{"compound": "orthorhombic BaCu2Sb4 (barium copper antimonide)", "space_group": "Fddd", "method": "r2SCAN+rVV10", "plasma frequency [eV]": 2.20, "square root of the mean-square Fermi velocity [×10⁵ m/s]": 4.38, "ρ·λ [×10⁻¹⁶ Ω m²]": 46.8, "minimum plasma frequency [eV]": 1.99, "ωp,max [eV]": 2.37, "figure of merit ρλ along the optimal transport axis [×10⁻¹⁶ Ω m²]": 39.7}
{"compound": "orthorhombic Ca-Ni-Zn compound Ca3Ni3Zn8", "space_group": "Immm", "method": "r2SCAN", "plasma frequency [eV]": 4.37, "square root of the mean-square Fermi velocity [×10⁵ m/s]": 5.08, "ρ·λ [×10⁻¹⁶ Ω m²]": 14.2, "minimum plasma frequency [eV]": 3.63, "ωp,max [eV]": 4.91, "figure of merit ρλ along the optimal transport axis [×10⁻¹⁶ Ω m²]": 10.7}
{"compound": "tetragonal La-Cu compound La3Cu2", "space_group": "P4/mbm", "method": "r2SCAN", "plasma frequency [eV]": 2.96, "square root of the mean-square Fermi velocity [×10⁵ m/s]": 2.87, "ρ·λ [×10⁻¹⁶ Ω m²]": 17.0, "minimum plasma frequency [eV]": 2.82, "ωp,max [eV]": 3.24, "figure of merit ρλ along the optimal transport axis [×10⁻¹⁶ Ω m²]": 14.8}
{"compound": "tetragonal Ca-Pd-Ga compound CaPd8Ga4", "space_group": "I4/mmm", "method": "r2SCAN", "plasma frequency [eV]": 4.29, "square root of the mean-square Fermi velocity [×10⁵ m/s]": 5.94, "ρ·λ [×10⁻¹⁶ Ω m²]": 16.6, "minimum plasma frequency [eV]": 4.24, "ωp,max [eV]": 4.32, "figure of merit ρλ along the optimal transport axis [×10⁻¹⁶ Ω m²]": 16.0}
{"compound": "monoclinic BaTeSe3", "space_group": "P21/c", "method": "r2SCAN+rVV10", "plasma frequency [eV]": 2.38, "square root of the mean-square Fermi velocity [×10⁵ m/s]": 6.39, "ρ·λ [×10⁻¹⁶ Ω m²]": 58.0, "minimum plasma frequency [eV]": 0.32, "ωp,max [eV]": 3.96, "figure of merit ρλ along the optimal transport axis [×10⁻¹⁶ Ω m²]": 21.3}
{"compound": "tetragonal Fe-Pd-Ag compound Fe4Pd15Ag", "space_group": "P4/mmm", "method": "r2SCAN", "plasma frequency [eV]": 5.16, "square root of the mean-square Fermi velocity [×10⁵ m/s]": 4.90, "ρ·λ [×10⁻¹⁶ Ω m²]": 12.2, "minimum plasma frequency [eV]": 4.98, "ωp,max [eV]": 5.24, "figure of merit ρλ along the optimal transport axis [×10⁻¹⁶ Ω m²]": 11.2}
{"compound": "cubic Mg-Ru-Pt-Al compound MgRuPtAl", "space_group": "F-43m", "method": "r2SCAN", "plasma frequency [eV]": 6.24, "square root of the mean-square Fermi velocity [×10⁵ m/s]": 8.52, "ρ·λ [×10⁻¹⁶ Ω m²]": 10.8}
{"compound": "HfNbAg2Ge4", "space_group": "P4mm", "method": "r2SCAN", "plasma frequency [eV]": 3.27, "square root of the mean-square Fermi velocity [×10⁵ m/s]": 5.30, "ρ·λ [×10⁻¹⁶ Ω m²]": 26.5, "minimum plasma frequency [eV]": 2.26, "ωp,max [eV]": 3.67, "figure of merit ρλ along the optimal transport axis [×10⁻¹⁶ Ω m²]": 21.2}
{"compound": "monoclinic Pd8Si2As", "space_group": "C2/m", "method": "r2SCAN", "plasma frequency [eV]": 4.72, "square root of the mean-square Fermi velocity [×10⁵ m/s]": 6.10, "ρ·λ [×10⁻¹⁶ Ω m²]": 14.3, "minimum plasma frequency [eV]": 3.72, "ωp,max [eV]": 5.40, "figure of merit ρλ along the optimal transport axis [×10⁻¹⁶ Ω m²]": 12.1}
{"compound": "monoclinic Sr-Ga-Sn compound SrGaSn2", "space_group": "C2/c", "method": "r2SCAN", "plasma frequency [eV]": 3.45, "square root of the mean-square Fermi velocity [×10⁵ m/s]": 5.36, "ρ·λ [×10⁻¹⁶ Ω m²]": 23.6, "minimum plasma frequency [eV]": 3.08, "ωp,max [eV]": 3.90, "figure of merit ρλ along the optimal transport axis [×10⁻¹⁶ Ω m²]": 18.8}
{"compound": "tetragonal Sc-Pt-Al compound ScPt5Al2", "space_group": "I4/mmm", "method": "r2SCAN", "plasma frequency [eV]": 4.23, "square root of the mean-square Fermi velocity [×10⁵ m/s]": 7.69, "ρ·λ [×10⁻¹⁶ Ω m²]": 21.9, "minimum plasma frequency [eV]": 3.93, "ωp,max [eV]": 4.77, "figure of merit ρλ along the optimal transport axis [×10⁻¹⁶ Ω m²]": 17.4}
{"compound": "SrPd3Sn2", "space_group": "P6/mmm", "method": "r2SCAN", "plasma frequency [eV]": 4.64, "square root of the mean-square Fermi velocity [×10⁵ m/s]": 6.03, "ρ·λ [×10⁻¹⁶ Ω m²]": 15.7, "minimum plasma frequency [eV]": 3.59, "ωp,max [eV]": 6.23, "figure of merit ρλ along the optimal transport axis [×10⁻¹⁶ Ω m²]": 10.2}
{"compound": "orthorhombic ordered Mg0.5Zn0.5Al3", "space_group": "Amm2", "method": "r2SCAN", "plasma frequency [eV]": 9.92, "square root of the mean-square Fermi velocity [×10⁵ m/s]": 13.1, "ρ·λ [×10⁻¹⁶ Ω m²]": 6.84, "minimum plasma frequency [eV]": 9.66, "ωp,max [eV]": 10.24, "figure of merit ρλ along the optimal transport axis [×10⁻¹⁶ Ω m²]": 6.44}
{"compound": "hexagonal CaAuSi (calcium gold silicide)", "space_group": "P63/mmc", "method": "r2SCAN", "plasma frequency [eV]": 5.18, "square root of the mean-square Fermi velocity [×10⁵ m/s]": 7.33, "ρ·λ [×10⁻¹⁶ Ω m²]": 15.4, "minimum plasma frequency [eV]": 3.38, "ωp,max [eV]": 5.88, "figure of merit ρλ along the optimal transport axis [×10⁻¹⁶ Ω m²]": 12.9}
{"compound": "orthorhombic Rh-Pd compound RhPd5", "space_group": "Cmmm", "method": "r2SCAN", "plasma frequency [eV]": 5.98, "square root of the mean-square Fermi velocity [×10⁵ m/s]": 4.27, "ρ·λ [×10⁻¹⁶ Ω m²]": 7.50, "minimum plasma frequency [eV]": 5.52, "ωp,max [eV]": 6.31, "figure of merit ρλ along the optimal transport axis [×10⁻¹⁶ Ω m²]": 6.63}
{"compound": "tetragonal Rh5Sc2GeB2", "space_group": "P4/mbm", "method": "r2SCAN", "plasma frequency [eV]": 2.93, "square root of the mean-square Fermi velocity [×10⁵ m/s]": 4.77, "ρ·λ [×10⁻¹⁶ Ω m²]": 28.4, "minimum plasma frequency [eV]": 1.55, "ωp,max [eV]": 4.57, "figure of merit ρλ along the optimal transport axis [×10⁻¹⁶ Ω m²]": 11.9}
{"compound": "monoclinic Sn4As3Se", "space_group": "C2/m", "method": "r2SCAN+rVV10", "plasma frequency [eV]": 7.09, "square root of the mean-square Fermi velocity [×10⁵ m/s]": 10.5, "ρ·λ [×10⁻¹⁶ Ω m²]": 10.7, "minimum plasma frequency [eV]": 6.72, "ωp,max [eV]": 7.50, "figure of merit ρλ along the optimal transport axis [×10⁻¹⁶ Ω m²]": 9.71}
{"compound": "orthorhombic NaBa2O (sodium barium oxide)", "space_group": "Cmme", "method": "r2SCAN+rVV10", "plasma frequency [eV]": 2.38, "square root of the mean-square Fermi velocity [×10⁵ m/s]": 4.47, "ρ·λ [×10⁻¹⁶ Ω m²]": 39.8, "minimum plasma frequency [eV]": 2.07, "ωp,max [eV]": 2.65, "figure of merit ρλ along the optimal transport axis [×10⁻¹⁶ Ω m²]": 33.0}
{"compound": "MgPd2Zn", "space_group": "P4/mmm", "method": "r2SCAN", "plasma frequency [eV]": 6.21, "square root of the mean-square Fermi velocity [×10⁵ m/s]": 9.99, "ρ·λ [×10⁻¹⁶ Ω m²]": 13.5, "minimum plasma frequency [eV]": 5.39, "ωp,max [eV]": 7.58, "figure of merit ρλ along the optimal transport axis [×10⁻¹⁶ Ω m²]": 9.18}
{"compound": "Ca2PbOsO6", "space_group": "R3", "method": "r2SCAN", "plasma frequency [eV]": 0.96, "square root of the mean-square Fermi velocity [×10⁵ m/s]": 1.19, "ρ·λ [×10⁻¹⁶ Ω m²]": 68.3, "minimum plasma frequency [eV]": 0.93, "ωp,max [eV]": 1.01, "figure of merit ρλ along the optimal transport axis [×10⁻¹⁶ Ω m²]": 68.0}
{"compound": "Co3Ni4Pt2", "space_group": "C2/m", "method": "r2SCAN", "plasma frequency [eV]": 5.32, "square root of the mean-square Fermi velocity [×10⁵ m/s]": 3.89, "ρ·λ [×10⁻¹⁶ Ω m²]": 9.41, "minimum plasma frequency [eV]": 5.05, "ωp,max [eV]": 5.65, "figure of merit ρλ along the optimal transport axis [×10⁻¹⁶ Ω m²]": 8.32}
{"compound": "tetragonal Y2Pt4AuGe3 (yttrium platinum gold germanide)", "space_group": "P-4m2", "method": "r2SCAN", "plasma frequency [eV]": 3.98, "square root of the mean-square Fermi velocity [×10⁵ m/s]": 4.46, "ρ·λ [×10⁻¹⁶ Ω m²]": 15.4, "minimum plasma frequency [eV]": 2.92, "ωp,max [eV]": 4.41, "figure of merit ρλ along the optimal transport axis [×10⁻¹⁶ Ω m²]": 12.5}
{"compound": "monoclinic Fe-Co compound FeCo6", "space_group": "C2/m", "method": "r2SCAN", "plasma frequency [eV]": 7.46, "square root of the mean-square Fermi velocity [×10⁵ m/s]": 5.23, "ρ·λ [×10⁻¹⁶ Ω m²]": 6.28, "minimum plasma frequency [eV]": 7.39, "ωp,max [eV]": 7.56, "figure of merit ρλ along the optimal transport axis [×10⁻¹⁶ Ω m²]": 6.03}
{"compound": "cubic Pd6ScO8 (palladium scandium oxide)", "space_group": "Fm-3m", "method": "r2SCAN", "plasma frequency [eV]": 1.46, "square root of the mean-square Fermi velocity [×10⁵ m/s]": 1.44, "ρ·λ [×10⁻¹⁶ Ω m²]": 35.0}